Computed values

Compound  Symmetry  Method  Width of the energy range where the principal components of Re ε differ in sign [eV]  Average interband ε₂ between 800 and 2500 nm
Mg4PtGa3  Pmm2  r2SCAN  0.00  42
Ba3Mg2Ag2Au4  P-3m1  r2SCAN  0.00  26
Ca2Ni2Ge  C2/c  r2SCAN  0.00  27
Ag5Zn2Ga5  C2/m  r2SCAN  0.00  70